Crystal, Case, Functional, Remark, Result
normal-density amorphous SiO2 generated by bond switching, "one N2 molecule, one amorphous cell, at its Si10O10 ring bottleneck, nearest atom 2.62 Å from the center in the gas-free matrix, minimum penetrant–matrix distance N–O 2.61 Å", rev-vdW-DF2 on r2SCAN+rVV10 geometries, the same calculation in r2SCAN+rVV10 missed its lab check on average over such films; the glass is a bond-switching model, "barrier to permeation (highest point of the easiest path through the glass, relative to the free gas) 0.36 eV; barrier to diffusion (highest point of the easiest path through the glass, relative to the lowest site) 0.64 eV"
Si27C18O45H54 model of organosilicate glass (SiCOH) with a methyl-to-silicon ratio of 2:3, "one triplet O2 molecule, at the bottleneck in one periodic cell, closest contact 2.31 Å between O of the gas and H of the glass, opening centred 1.9 Å from the nearest atom of the undisturbed structure", rev-vdW-DF2 on r2SCAN+rVV10 geometries, "not checked against measurements; the glass is a bond-switching model; the search can miss sites where the gas takes an electron or reacts; the gas only turns or shifts at the saddle; the top is approximate, as no saddle converged", "barrier to permeation (highest point of the easiest path through the glass, relative to the free gas) 0.17 eV; barrier to diffusion (highest point of the easiest path through the glass, relative to the lowest site) 0.40 eV"
ZrSiO4 in the amorphous state, one He atom, rev-vdW-DF2 on r2SCAN+rVV10 geometries, the same calculation in r2SCAN+rVV10 missed its lab check on average over such films; a learned potential made the glass, "barrier to permeation (highest point of the easiest path through the glass, relative to the free gas, median over 5 cells) 0.77 eV; barrier to diffusion (highest point of the easiest path through the glass, relative to the lowest site, median over 5 cells) 0.75 eV"
amorphous sp²-bonded BN, one HF molecule, PBE0-D3(BJ) on r2SCAN+rVV10 geometries, "not checked against measurements; the glass is a bond-switching model; for the intact gas, which may also react with the glass; may be too low, as a cell with no path isn't counted; in some cells the gas reacts beyond the saddle", "barrier to permeation (highest point of the easiest path through the glass, relative to the free gas, median over 2 cells) 1.29 eV; barrier to diffusion (highest point of the easiest path through the glass, relative to the lowest site, median over 2 cells) 1.75 eV"
OSG network (SiCOH) of composition Si32C16O48H32 whose bridging units are 25% CH2, "one NH3 molecule, one simulation cell's bottleneck, Si8C3O5 ring, centered 2.3 Å from the closest atom of the pristine glass, closest contact H···H = 1.88 Å", rev-vdW-DF2 on r2SCAN+rVV10 geometries, not checked against measurements; the glass is a bond-switching model, "barrier to permeation (highest point of the easiest path through the glass, relative to the free gas) 0.21 eV; barrier to diffusion (highest point of the easiest path through the glass, relative to the lowest site) 0.66 eV"
organosilicate glass (SiCOH) with one methyl group to three Si (modelled as Si30C10O55H30), "one NH3 molecule, at one cell's bottleneck, in a ring of 13 Si and 13 O atoms, centred 1.11 Å from the nearest atom of the undisturbed glass, closest contact H to H 2.08 Å", r2SCAN on r2SCAN+rVV10 geometries, "not checked against measurements; the glass is a bond-switching model; a lower path may be missing; the top is approximate, as no saddle converged", "barrier to permeation (highest point of the easiest path through the glass, relative to the free gas) 0.46 eV; barrier to diffusion (highest point of the easiest path through the glass, relative to the lowest site) 0.78 eV"
Si4O5N2 in the amorphous state, "one NO molecule, at one cell's bottleneck, in a ring of 7 Si, 4 N and 3 O atoms, centred 1.99 Å from the nearest atom of the undisturbed glass, closest contact N to N 2.38 Å", PBE0-D3(BJ) on r2SCAN+rVV10 geometries, not checked against measurements; a learned potential made the glass; the search can miss sites where the gas takes an electron or reacts, "barrier to permeation (highest point of the easiest path through the glass, relative to the free gas) 1.11 eV; barrier to diffusion (highest point of the easiest path through the glass, relative to the lowest site) 1.41 eV"
hydrogenated a-SiC containing 42 atom % H (Si40C44H60 supercell), "one HCl molecule, at the bottleneck of one simulation cell, centered 1.82 Å from the nearest atom of the unperturbed glass, shortest guest–host contact H···H 1.23 Å", rev-vdW-DF2 on r2SCAN+rVV10 geometries, "not checked against measurements; the glass is a bond-switching model; for the intact gas, which may also react with the glass; a lower path may be missing", "barrier to permeation (highest point of the easiest path through the glass, relative to the free gas) 1.29 eV; barrier to diffusion (highest point of the easiest path through the glass, relative to the lowest site) 1.57 eV"
amorphous phosphosilicate with a 1:8 phosphorus-to-silicon atom ratio (represented by Si32P4O74), "one NO molecule, bottleneck of a single cell, ring of 12 Si + 1 P + 13 O, center 2.22 Å from nearest unperturbed host atom, min. contact O–O 2.51 Å", PBE0-D3(BJ) on r2SCAN+rVV10 geometries, not checked against measurements; the glass is a bond-switching model; the search can miss sites where the gas takes an electron or reacts, "barrier to permeation (highest point of the easiest path through the glass, relative to the free gas) 0.67 eV; barrier to diffusion (highest point of the easiest path through the glass, relative to the lowest site) 0.96 eV"